| Formula | Space group | System | experiment | Functional | Result |
|---|---|---|---|---|---|
| CsCrCoP2 | I-4m2 | - | - | r²SCAN | density ρ 4.67 g cm⁻³; energy relative to competing phases 30 meV per atom; E$_{coh}$ per atom 3.67 eV atom⁻¹; Fermi-level density of states 0.34 per eV per atom |
| Na$_3$GdMn$_2$O$_6$ | P$\bar{1}$, triclinic | - | - | r2SCAN+U+rVV10 | density ρ 5.02 g cm⁻³; energy relative to competing phases 56 meV per atom |
| NiAsS | P2$_1$3, cubic | - | density 5.9 g/cm³ (gersdorffite, average for mineral) | GGA-PBE | density ρ 5.93 g cm⁻³; energy relative to competing phases -34 meV per atom; E$_{coh}$ per atom 3.93 eV atom⁻¹; Fermi-level density of states 0.56 per eV per atom |
| Sc$_2$Ta$_6$Be$_2$C$_9$ | R$\bar{3}$m, rhombohedral | - | - | r²SCAN | density ρ 10.61 g cm⁻³; energy relative to competing phases 84 meV per atom; E$_{coh}$ per atom 7.58 eV atom⁻¹; Fermi-level density of states 0.27 per eV per atom |
| CrNiB | Cmcm, orthorhombic | no spin | - | r²SCAN | density ρ 7.48 g cm⁻³; E$_{coh}$ per atom 4.98 eV atom⁻¹; Fermi-level density of states 0.77 per eV per atom |
| TmMg$_3$ | Fm$\bar{3}$m, cubic | - | - | r²SCAN | density ρ 4.22 g cm⁻³; energy relative to competing phases 0 meV per atom; Fermi-level density of states 0.46 per eV per atom |
| TeBr | C2/m, monoclinic | - | - | optB86b-vdW | density ρ 5.26 g cm⁻³; energy relative to competing phases 7 meV per atom |
| ErMoAl$_4$Ge$_2$ | R$\bar{3}$m, rhombohedral | - | - | r²SCAN | density ρ 5.56 g cm⁻³; energy relative to competing phases 210 meV per atom; Fermi-level density of states 0.30 per eV per atom |